Compound & Space group & Functional & Result \\
\hline
MgAu$_7$ & I4/mmm & r2SCAN & field gradient Vzz (Mg) -0.04 ×10²¹ V/m² \\
TaV2Mo2 & R-3m & r2SCAN & nearest neighbours (V–Mo) 2.63 Å; nearest neighbours (Ta–Mo) 2.70 Å \\
K2Sn2Se5 & C2/c & r2SCAN+rVV10 shifted to the HSE06 gap & refractive index at 589 nm (along b) 2.87; refractive index at 589 nm (perpendicular to the bc plane) 2.96; refractive index at 589 nm (along c) 3.45 \\
LaNi$_5$Sn & P6$_3$/mmc & r2SCAN & electrons per atom (filled shells, Sn 5s) 1.4; band centre from the Fermi level (filled shells, Sn 5s) -8.15 eV; electrons per atom (filled shells, Sn 5p) 2.9; band centre from the Fermi level (filled shells, Sn 5p) -3.66 eV \\